Computed values

| Formula | Space group | Case | Theory | Aluminum-27 nuclear quadrupole coupling eQV_zz/h [MHz] | Atomic spin population (Voronoi partitioning) [electrons] |
|---|---|---|---|---|---|
| wurtzite AlN | P63mc | gallium–vacancy defect pair (GaAl–VN), charge 0, spin 1/2, about C1 symmetry, nucleus: Al with 3 N at 1.87 to 1.90 Å, 3.13 Å from the atom with the most spin | DD-PBE0 on HSE06 geometries | 11.8 | 0.142 |